Calculated properties

| Crystal | Theory | ΔE(terrace → step foot) [eV] |
|---|---|---|
| single Co atom adsorbed at a close-packed step of Cu(100) | RPBE | -0.410 |